Calculated properties

PBEsol at r²SCAN's lattice predicts that a B substitutional on Be next to a B substitutional on Be in alpha-beryllium oxide (charge 0, C1 symmetry) has a defect bond length d_B-O (shortest) of 1.413 angstrom and an average distance to 2 neighbouring O atoms from the defect B whose closest O is further away of 1.512 angstrom.

r2SCAN gives B on Si's site next to O on N's site in Si2N2O (Cmc21) (charge 0, C1 symmetry) a B–O bond length at the defect of 1.384 angstrom, a ⟨d(O–Si)⟩ over 2 Si neighbors of the defect O of 1.644 angstrom and a total spin magnetic moment of 0 μB.